{"formula": "In3AlAs4", "sg": "P-43m", "case": "I on As's site, an ordered alloy", "xc": "r2SCAN+rVV10", "net atomic charge of I from Bader analysis, defect charge state +2 [e]": -0.57}
{"formula": "O vacancy with added F near the interface of SiO₂ on the polar faces of GaN", "case": "depth 1.2 Å in a-SiO₂ from interface 1 with the Ga face (0001) of GaN", "xc": "HISS", "remark": "one site in one model; shallow levels aren't counted; includes a wider rearrangement of the stack", "most stable defect charge state with the Fermi energy at the valence-band maximum of GaN [e]": 1, "stable charge state at the CBM of GaN [e]": -1}
{"formula": "HfZrO₄", "sg": "Pc", "case": "nearest-neighbor Al_Zr–C_O pair, polar orthorhombic phase, Hf and Zr in alternate (001) planes, charge 0, spin 1/2, on the O site with 1 Hf and 2 Zr at a mean 2.11 Å, about C1 symmetry, nucleus: O with 2 Hf at 2.03 to 2.14 Å and 1 Zr at 2.09 Å, 2.73 Å from the atom with the most spin", "xc": "PBEsol on HSE06 geometries", "¹⁷O isotropic hyperfine coupling constant [MHz]": -9.11, "electron–nuclear dipolar coupling constant T for ¹⁷O (A∥ = A_iso + 2T) [MHz]": -4.47, "¹⁷O NQCC [MHz]": 1.18, "spin density integrated over the atom's Voronoi cell [electrons]": 0.031}
{"formula": "initially clean asymmetric-dimer Ge(100)-p(2×2) with F added to a coverage of 12.5 × 10¹⁴ atoms/cm²", "case": "recoil ejection of GeF from the surface, Ge at z_top − 1.73 Å (z_top = highest atom), GeF kicked as one unit along the outward normal, bonded to the surface via 2 Ge-Ge and 2 Ge-F, A = 1.28 nm², T = 0 K, 5.754 eV recoil, single trajectory", "xc": "r2SCAN molecular dynamics", "peak restoring force on the GeF group [eV/Å]": 3.32, "Δz(GeF) at peak force [Å]": 0.61, "ejection angle from the surface normal as the GeF clears the surface [deg]": 0, "lateral kinetic energy of GeF as it clears the surface [eV]": 0.00, "E_kin (rot. + vib.) of the outgoing GeF as it escapes the surface [eV]": 0.00, "E_kin of the slab at the instant the ejected GeF clears the surface [eV]": 0.67}
{"formula": "unsupported (110) slab of rutile TiO₂ (space group P42/mnm) containing 6 cation layers", "case": "2×1 cell, bare, doped with 1 N for O and 1 F for O per 38 Å² cell, dopants in the second cation layer", "xc": "one-shot HSE06 on r2SCAN+rVV10 orbitals and geometries", "remark": "not checked against measurements; the k-mesh can miss a band edge", "E_vac − E_VBM at the surface closest to the dopants [eV]": 8.16, "ionisation energy of the far face [eV]": 8.16}
{"formula": "Ta(CH₃)₃Cl₂ adsorbed on the N(CH₃)₂-precovered Si-terminated TaSi₂(101̄2) surface (3.9 N(CH₃)₂/nm²)", "case": "1.53 nm² of surface per periodic cell", "xc": "r2SCAN+rVV10//rev-vdW-DF2", "remark": "a rough estimate, and no saddle; the path's top lies elsewhere", "ΔE_pen of the molecule through the layer, relative to the free gas-phase molecule [eV]": 1.91}
{"formula": "amorphous indium gallium oxide with an atomic In:Ga ratio of 1:5", "case": "O atom (neighbours Ga at 1.82 Å (which has 4 O), Ga at 1.97 Å (4 O), In at 2.10 Å (5 O); 2.28 Å from the defect) at an O vacancy (charge +2; the missing O was bonded to 1 In and 2 Ga; nearest metals Ga at 2.2 Å, In at 2.3 Å, Ga at 2.7 Å, Ga at 2.9 Å and Ga at 3.3 Å)", "xc": "HSE06 ΔSCF on r2SCAN geometries", "remark": "not checked against measurements; a learned potential made the glass; without the cell's charged background, about 0.2 eV higher per unit of positive charge", "O 1s chemical shift in binding energy, referenced to the average of all O sites in the defect-free film [eV]": 0.74}
{"formula": "amorphous In-Ga-Zn oxide (In:Ga:Zn = 2:1:3)", "case": "O atom (bonded to 2 In and 1 Zn; 3.75 Å from the defect) at an O vacancy holding one H (charge -1; as H on metal; the missing O was bonded to 2 In and 2 Zn; nearest metals Zn at 1.7 Å, In at 1.8 Å, Zn at 2.0 Å, In at 2.4 Å and In at 3.5 Å)", "xc": "r²SCAN", "remark": "such values missed their lab check; a learned potential made the glass; it may ionize in a larger cell; metals trap two of the electrons, and in HSE06 such forms are almost never as stable as charge +1", "oxygen-17 quadrupolar coupling C_Q [MHz]": -4.91, "ηQ": 0.77}
{"formula": "P diffusion in bulk hcp Ru", "xc": "RPBE", "remark": "the same calculation in r2SCAN missed its lab check", "Q (formation + migration) [eV]": 3.35}
{"formula": "TiN", "sg": "Fm3̄m", "case": "bound P–vacancy pair, with the vacancy on the N site,, vacancy creation plus P insertion beside 6 Ti, PH₃ dissociating to supply P and give off H₂, removed N at the pure element's chemical potential", "xc": "PBEsol on rescaled r2SCAN geometries", "remark": "not checked against measurements", "solution energy without ZPE correction [eV]": 4.36, "E_sol incl. r2SCAN ZPE [eV]": 4.22}
{"formula": "reaction NiCp2(g) + 10 NH3(g) → Ni(s) + 10 HCN(g) + 15 H2(g)", "xc": "r2SCAN+rVV10//rev-vdW-DF2", "remark": "this method missed its lab check, putting depositions too far uphill", "ΔEel for the reaction [eV]": 21.79, "Gibbs reaction energy at 200 °C, all gases at 1 bar each [eV]": 9.39, "Gibbs reaction energy at 300 °C, all gases at 1 bar each [eV]": 7.53, "Gibbs reaction energy at 400 °C, all gases at 1 bar each [eV]": 5.62}
{"formula": "hexagonal La2O3", "sg": "P-3m1", "case": "Hf on La's site next to Zr on La's site, charge +1, spin 1/2, about Cs symmetry, nucleus: La with 7 O at 2.39 to 2.83 Å, 5.09 Å from the atom with the most spin", "xc": "DD-PBE0 on HSE06 geometries", "remark": "this charge is never the stable one", "spin density integrated over the atom's Voronoi cell [electrons]": 0.039}